Calculated properties

A V_B center in RbNa₂BO₃ (Pmmn) was studied in r²SCAN with HSE06 band edges (remark: further charges may be stable), where its transition level above valence band (-2/-3) equals 4.66 eV and its transition level below conduction band (-2/-3) equals 0.20 eV.
An Al_Si center in stannite Cu₂ZnSiTe₄ was studied in r²SCAN+rVV10 with HSE06 band edges, where its transition level above valence band (0/-1) equals 0.04 eV and its transition level below conduction band (0/-1) equals 0.99 eV.